Simulation summary

Q: What does r2SCAN meta-GGA give for Fe4Zn intermetallic (R-3m)?
A: The formation energy is 0.03 eV per atom.

Task: estimate the r2SCAN meta-GGA result for La10Si8O3 (P6/mmm).
Answer: formation energy -1.49 eV per atom

Q: What does r2SCAN meta-GGA give for YZn5 intermetallic (P6/mmm)?
A: The formation energy is -0.35 eV per atom.

Q: What does r2SCAN meta-GGA give for the barium oxide BaO3 (Aea2)?
A: The formation energy is -1.47 eV per atom.

Q: What does r²SCAN+U give for the silver copper oxide Ag2Cu2O3 (I4_1/amd)?
A: The formation energy is -0.55 eV per atom.

Task: estimate the r2SCAN meta-GGA result for the strontium vanadium oxide Sr4V4O11 (Pm).
Answer: formation energy -2.94 eV per atom

Q: What does r2SCAN meta-GGA give for GdCu4In intermetallic (F-43m)?
A: The formation energy is -0.28 eV per atom.

Task: estimate the r2SCAN meta-GGA result for the hafnium zirconium nitride Hf5ZrN5 (C2/m).
Answer: formation energy -1.75 eV per atom

Task: estimate the r2SCAN meta-GGA result for the calcium cadmium oxide CaCd4O5 (P-6m2).
Answer: formation energy -1.60 eV per atom

Q: What does r2SCAN meta-GGA give for AgSbTe (C2/m)?
A: The formation energy is -0.04 eV per atom.

Q: What does r²SCANh give for the silver zinc gallium selenide AgZn2GaSe4 (I-42m)?
A: The formation energy is -0.74 eV per atom.

Task: estimate the r2SCAN meta-GGA result for InMoO3 (P-1).
Answer: formation energy -1.66 eV per atom